{"formula": "amorphous ternary oxide containing indium and gallium in a mole ratio of 1 to 2", "case": "Ga atom (with a share of the trapped electrons; neighbours O at 1.86, 1.91 and 2.28 Å; H at 1.79 Å; nearest metal Ga at 2.47 Å; 1.38 Å from the defect) at an O vacancy holding one H (charge -1; as H on metal; the missing O was bonded to 2 Ga; nearest metals Ga at 1.4 Å, Ga at 1.7 Å, Ga at 2.6 Å, In at 2.9 Å and In at 3.5 Å)", "xc": "r2SCAN ΔSCF", "remark": "not checked against measurements; a learned potential made the glass; metals trap two of the electrons, and in HSE06 such forms are almost never as stable as charge +1; without the cell's charged background, about 0.2 eV higher per unit of positive charge", "ΔE_B(Ga 2p) with respect to the pristine-film Ga average [eV]": -0.60}
{"formula": "hydroxylated rutile SnO2(110), with 4.7 terminal OH and 4.7 bridging OH per nm²", "case": "etch step *Sn + *OH + HF(g) + HF(g) → *Sn-F + HF(g) + H2O(g) (HF turning OH into H2O, with a second HF as the proton's relay), lateral cell size: 1.29 nm²", "xc": "r2SCAN+rVV10", "remark": "sensitive to the slab's thickness", "Sn-F distance at the transition state (a bond that the reaction forms) [Å]": 2.51, "F-H distance at the transition state (a bond that the reaction forms) [Å]": 1.24, "O-H distance at the transition state (a bond that the reaction forms) [Å]": 1.02, "F-H distance at the TS (shorter of the two bonds cleaved) [Å]": 1.06, "F-H distance at the TS (longer of the two bonds cleaved) [Å]": 1.46, "scissile O–Sn bond length in the transition structure [Å]": 2.35}